Simulation summary

[PBEsol+U+V (U and V by linear response)] CaFeHfSb2(PO4)6 [R3], element: Fe: largest magnetic moment on any atom calculated with PBEsol+U+V = 3.45 Bohr magnetons
[PBEsol+U+V (U and V by linear response)] BiRuO5 [P1], element: Ru: largest magnetic moment on any atom calculated with PBEsol+U+V = 0.50 Bohr magnetons